Simulation summary

AlRhTa [Imma], with the lattice vectors of TaCuAl | HSE06 | electronic DOS in a window of about ±0.2 eV centered on the Fermi energy 0.678 states/eV per atom
Ir3Nb [P6_3/mmc], with the lattice vectors of WIr3 | HSE06 (remark: doubtful) | electronic DOS in a window of about ±0.2 eV centered on the Fermi energy 0.261 states/eV per atom
NiCu [Pm-3m], on the lattice of PdCu | OFR2 | electronic DOS in a window of about ±0.2 eV centered on the Fermi energy 1.767 states/eV per atom | ⟨v_F⟩ 1.697 10⁵ m/s | spin polarisation near the Fermi level -59.56 % | largest local spin magnetic moment μ_spin 0.231 Bohr magnetons
S2Se2TaW [P3m1], (0001) plane strained biaxially by +3% | HSEsol | electronic DOS in a window of about ±0.2 eV centered on the Fermi energy 0.370 states/eV per atom
Ba2Cu3 [R-3m] | HSE06 | electronic DOS in a window of about ±0.2 eV centered on the Fermi energy 0.478 states/eV per atom | arithmetic mean of the Voigt and Reuss shear moduli 13.25 GPa | VRH Young's modulus 33.80 GPa | elastic constant C11 44.04 GPa | elastic constant C12 17.47 GPa | elastic constant C13 17.73 GPa
GdGe2PtZn [I-4m2], with the lattice vectors of MgGdPtGe2 | AM05+U | electronic DOS in a window of about ±0.2 eV centered on the Fermi energy 0.204 states/eV per atom | spin polarisation near the Fermi level -5.35 % | largest local spin magnetic moment μ_spin 6.923 Bohr magnetons
AlGeSc [Cmcm] | WC | electronic DOS in a window of about ±0.2 eV centered on the Fermi energy 0.316 states/eV per atom
AgAl2MgPt2Zr3 [Amm2] | r²SCAN+SOC | electronic DOS in a window of about ±0.2 eV centered on the Fermi energy 0.352 states/eV per atom